PBEsol gives an antimony-for-tellurium substitution (site 2 of 4) in AuGa$_5$Te$_8$ (space group C2, no. 5) (1/16 substitution) a calculated energy gap between occupied and unoccupied states of 0.000 eV.
BEEF-vdW predicts that a chlorine-for-fluorine substitution (site 2 of 3) in Na$_3$NiF$_6$ (sodium hexafluoronickelate(III)) (space group P2$_1$/c, no. 14) (1/24 substitution) has a calculated energy gap between occupied and unoccupied states of 0.281 eV.
PBEsol gives H substituting for O (site 3 of 4) in CaAl2O4 (space group P21/m) (12.5% H) (remark: doubtful) a calculated energy gap between occupied and unoccupied states of 0.108 eV.
r2SCAN predicts that an antimony-for-tellurium substitution (site 2 of 3) in CdHg$_3$Te$_4$ (space group Pmn2$_1$, no. 31) (1/16 substitution) has a calculated energy gap between occupied and unoccupied states of 0.000 eV.
HSE06 gives a germanium-for-tellurium substitution in wurtzite cadmium telluride (doped with 25% germanium) a calculated energy gap between occupied and unoccupied states of 0.000 eV.
TPSS predicts that a neutral Ga vacancy in In2GaN3 (space group P31m) (36-atom cell) has a calculated energy gap between occupied and unoccupied states of 0.187 eV.
rev-vdW-DF2 gives a neutral native zirconium interstitial in HfZr$_3$Se$_8$ (space group R$\bar{3}$m, no. 166) (24-site supercell) a calculated energy gap between occupied and unoccupied states of 0.000 eV.
LDA gives In$_8$Ga$_4$B$_4$As$_{15}$N (space group Cm, no. 8) a calculated energy gap between occupied and unoccupied states of 0.000 eV.
HSE06 predicts that a neutral aluminum-on-phosphorus antisite defect in Ga$_3$Al$_3$N$_4$P$_2$ (space group P$\bar{4}$m2, no. 115) (48-site supercell) has a calculated energy gap between occupied and unoccupied states of 0.000 eV and a maximum atom-resolved spin moment of 0.000 μB.
DD-PBE0 gives a rhenium-for-ruthenium substitution in Na$_4$RuH$_6$ (space group R$\bar{3}$c, no. 167) (1/4 substitution) a calculated energy gap between occupied and unoccupied states of 2.659 eV, a net magnetic moment of the simulation cell (spin only) of 1 μB and a maximum atom-resolved spin moment of 0.944 μB.
BEEF-vdW predicts that a neutral In vacancy (site 4 of 6) in In6PAs2Sb3 (space group Cm) (24-atom cell) has a calculated energy gap between occupied and unoccupied states of 0.000 eV.
r2SCAN+rVV10 predicts that a cadmium-for-indium substitution in InGaBAs$_3$ (space group Imm2, no. 44) (1/5 substitution) has a calculated energy gap between occupied and unoccupied states of 0.000 eV.
LDA predicts that an indium-for-zinc substitution in wurtzstannite copper zinc silicon selenide (1/4 substitution) has a calculated energy gap between occupied and unoccupied states of 0.000 eV.
rVV10 predicts that Si substituting for Al (site 2 of 2) in Ga2Al2As3Sb (space group P3m1) (1 in 8) has a calculated energy gap between occupied and unoccupied states of 0.000 eV.
r2SCAN0 gives a gallium-for-vanadium substitution in LuVO$_4$ (lutetium orthovanadate) (space group C2/c, no. 15) (1/4 substitution) a calculated energy gap between occupied and unoccupied states of 3.152 eV, a net magnetic moment of the simulation cell (spin only) of 2 μB and a maximum atom-resolved spin moment of 0.799 μB.
r2SCAN predicts that SnSiGe$_2$ (space group Pm, no. 6) has a calculated energy gap between occupied and unoccupied states of 0.000 eV.